Computed values

Task: estimate the r²SCAN result for Au$_{11}$InY in C2/m.
Answer: Im ε$_{inter}$ at ħω = 3 eV 8.9 and Im ε$_{inter}$ at ħω = 5 eV 4.7

Task: estimate the r²SCAN+rVV10 shifted to the HSE06 gap result for Rb3KTl2I6 in C2/m.
Answer: static refractive index n(0) 1.90, ion-clamped dielectric constant 3.61, index of refraction n for 589 nm light 1.97, long-wavelength birefringence 0.012, birefringence at a wavelength of 589 nm 0.016 and Abbe number (ν$_d$) 18

Task: estimate the r²SCAN result for Ru$_3$Sc$_2$V in Cmmm.
Answer: mean atoms-in-molecules (AIM) charge on Sc 1.49 e, mean atoms-in-molecules (AIM) charge on V 1.11 e and mean atoms-in-molecules (AIM) charge on Ru -1.36 e

Q: What does r²SCAN give for Al$_3$Ga$_8$Sr$_3$ in Immm?
A: The ρλ product along the least favorable axis is 25.7 ×10⁻¹⁶ Ω m².

Q: What does r²SCAN+rVV10 give for AsCu$_2$K$_4$Sb in Amm2?
A: The hole effective mass along c is 0.99 mₑ, the hole mass along the a-axis is 1.2 mₑ and the hole mass along the b-axis is 5.0 mₑ.

Q: What does r²SCAN+rVV10 give for ordered TlI$_{0.5}$Br$_{1.5}$ in Ibam?
A: The effective mass of electrons is 1.10 mₑ.

Q: What does r²SCAN give for GaPtV$_4$ in Cmc2$_1$?
A: The plasma frequency ω$_p$ is 2.38 eV, the √⟨v_F²⟩ is 2.15 ×10⁵ m/s, the ρλ is 20.0 ×10⁻¹⁶ Ω m², the plasma frequency along the direction where it is lowest is 1.42 eV, the ω$_p$,max is 3.42 eV and the ρλ product along the best axis is 10.2 ×10⁻¹⁶ Ω m².

Task: estimate the r²SCAN result for Ca$_2$Ge$_4$Pt$_3$Ta in P-4m2.
Answer: elastic tensor component C$_{11}$ 152 GPa, elastic tensor component C$_{12}$ 97.1 GPa, elastic tensor component C$_{13}$ 102 GPa, elastic tensor component C$_{33}$ 184 GPa and elastic tensor component C$_{66}$ 41.8 GPa

Q: What does r²SCAN give for AlCu$_4$Ga$_3$Y$_2$ in P-4m2?
A: The mean atoms-in-molecules (AIM) charge on Y is 1.73 e, the mean atoms-in-molecules (AIM) charge on Cu is -0.90 e, the mean atoms-in-molecules (AIM) charge on Ga is -0.36 e and the mean atoms-in-molecules (AIM) charge on Al is 1.24 e.

Q: What does r²SCAN shifted to the HSE06 gap give for CdCuF$_4$ in I4/mcm?
A: The n$_{⊥c}$ (λ = 589 nm) is 1.55 and the n (E ∥ c, λ = 589 nm) is 1.58.

Q: What does r²SCAN give for Cr$_3$Ni$_3$Rh$_2$ in Immm?
A: The calculated band gap E$_g$ is 0.00 eV.

Task: estimate the r²SCAN result for In$_4$La$_5$Sc$_4$ in I4/m.
Answer: shortest Sc–In distance 3.02 angstrom and shortest La–In distance 3.41 angstrom

Q: What does r²SCAN give for C$_3$Ga$_3$Mn$_4$V$_2$ in C2/c?
A: The calculated band gap E$_g$ is 0.00 eV.

Task: estimate the r²SCAN result for Y3CBi in P4/mbm.
Answer: Im ε$_{inter}$ at ħω = 3 eV 8.8 and Im ε$_{inter}$ at ħω = 5 eV 8.0

Q: What does r²SCAN+U give for Mn$_3$O$_8$Sr$_2$Y in P4/mmm (remark: metallic, and in good metals electrons carry most of the heat)?
A: The Pugh's ductility index (B/G) is 1.83, the compressional wave velocity is 6.78 km/s, the S-wave velocity V$_S$ is 3.81 km/s, the mean sound speed is 4.24 km/s, the Debye temperature θ$_D$ is 548 K and the theoretical minimum κ$_L$ is 1.5 W m⁻¹ K⁻¹.

Task: estimate the r²SCAN result for tetragonal NdNi2Sb2 in I4/mmm, no. 139.
Answer: DOS at the Fermi level (SOC included) 0.35 per eV per atom

Q: What does r²SCAN+rVV10 give for InS in P63/mmc?
A: The electron effective mass m$_n$* (density of states) is 0.18 mₑ, the effective density of states for electrons at room temperature is 2e+18 cm^-3, the energy difference between the first and second conduction bands is 0.78 eV, the hole effective mass m$_p$* is 0.43 mₑ, the valence band DOS mass is 0.90 mₑ and the valence band effective density of states N$_v$ at room temperature is 2.1e+19 cm^-3.

Q: What does r²SCAN give for Ge in P4$_2$/mnm?
A: The in-plane electron effective mass m*$_{ab}$ is 0.19 mₑ and the c-axis electron effective mass is 0.22 mₑ.
In the lab, Ge (Fd-3m) shows an electron mass of 0.082 m_e (light electrons (smaller of two masses)).

Q: What does r²SCAN give for GePt in C2/m?
A: The calculated SOC-corrected band gap is 0.00 eV.
Experimentally, GePt (B31, Pnma) has a band gap of 0 eV (a metal, no gap).

Q: What does r²SCAN give for Al in I4/mmm?
A: The number of 3p electrons per aluminum atom in filled states is 2.0 and the band center ε_3p − E$_F$ of occupied Al states is -4.45 eV.

Q: What does r²SCAN give for GaLa$_3$Mg$_2$ in P-3m1?
A: The formation enthalpy is -0.28 eV per atom.

Task: estimate the r²SCAN+rVV10 result for Mn2VSe3 in P21/m.
Answer: Pugh's ductility index (B/G) 1.67, compressional wave velocity 3.08 km/s, S-wave velocity V$_S$ 1.78 km/s, mean sound speed 1.97 km/s, Debye temperature θ$_D$ 212 K and theoretical minimum κ$_L$ 0.48 W m⁻¹ K⁻¹

Task: estimate the r²SCAN+U result for (VO)$_3$(AsO$_4$)$_2$·2H$_2$O in P-1.
Answer: valence band effective density of states N$_v$ at room temperature 2.7e+20 cm^-3, ΔE to next VB (same spin) 0.01 eV and magnitude of the VBM offset between spin channels 1.69 eV

Q: What does r²SCAN give for BiSb$_5$Sc$_8$ in I-4?
A: The mean atoms-in-molecules (AIM) charge on Sc is 1.40 e, the mean atoms-in-molecules (AIM) charge on Bi is -1.74 e and the mean atoms-in-molecules (AIM) charge on Sb is -1.89 e.